First-principles data

Within GFN1-xTB (tight binding), In5Al2P2As5 in R3m is found to have a cell volume per atom of 25.4 A^3/atom. SnHf2SiO8 in Immm was studied in SevenNet-l3i5 (machine-learned potential), where its cell volume per atom equals 11.5 A^3/atom.